{"compound": "SrMgInAl2", "space_group": "Imm2", "system": "Ca substituting for Sr, 1 in 9", "method": "rev-vdW-DF2", "remark": "doubtful: it includes the strain energy of another functional's geometry", "substitution energy E_sub [eV]": 0.26}
{"compound": "KOsOBr4", "system": "Sr substituting for K in a sheet, 1 in 4", "method": "HSE06", "largest local magnetic moment (spin contribution) [Bohr magnetons]": 0.001}
{"compound": "Cs2PoBr6", "space_group": "Fm-3m", "system": "In on the Po site, 1/4 substitution", "method": "r2SCAN", "a [Å]": 11.09, "⟨dNN⟩ (dopant site, 6-fold coordination) [Å]": 2.689, "lattice volume change on a per-atom basis [%]": -1.760}
{"compound": "AlCr", "space_group": "Pnma", "system": "Co on the Cr site (next to 8 Al and 6 Cr), 1/16 substitution", "method": "HSE06", "remark": "doubtful: the moment doesn't fit the electron count, so bands are partly filled on this k-mesh", "calculated E_LUMO − E_HOMO [eV]": 0.000, "net μ_spin per cell [Bohr magnetons]": 6.5, "largest local magnetic moment (spin contribution) [Bohr magnetons]": 3.251}
{"compound": "HfRb2Cl6", "space_group": "R-3", "system": "(0001) slab, film thickness 11.6 Å", "method": "WC", "remark": "doubtful: it includes the strain energy of another functional's geometry", "E_surf [J/m^2]": 0.04}
{"compound": "GaBiO3", "space_group": "P-1", "system": "neutral vacant Bi site, 30-site supercell", "method": "DD-RSH-CAM", "remark": "doubtful", "calculated largest eigenvalue gap in the neighborhood of the Fermi level [eV]": 4.127}
{"compound": "ZrHf2C2N", "space_group": "Cm", "method": "r2SCAN", "Zr–neighbour distance averaged over the 6 closest atoms [Å]": 2.331, "Hf–neighbour distance averaged over the 6 closest atoms [Å]": 2.303}
{"compound": "WMn3O6", "space_group": "R3", "system": "neutral vacant Mn site (site 1 of 3), 40-site supercell", "method": "HSE06", "maximum host-atom displacement Δr_max [Å]": 0.332}